Simulation summary

At the HISS level, H interstitial in amorphous In-Ta-O (In:Ta = 5:1) (remark: a learned potential made the glass; leaves out levels buried in the valence band) shows a standard deviation over sites of the occupied Kohn-Sham level of H, charge -1 of 0.23 eV.

At the DD-PBE0 level, interstitial H in amorphous In-Sb oxide (In:Sb = 5:1) (remark: a learned potential made the glass; leaves out levels buried in the valence band) shows a standard deviation over sites of the occupied Kohn-Sham level of H, charge -1 of 0.18 eV.

According to HISS, H interstitial in amorphous In-Sn-O (In:Sn = 9:1) (remark: a learned potential made the glass; leaves out levels buried in the valence band) has a standard deviation over sites of the occupied Kohn-Sham level of H, charge -1 of 0.25 eV.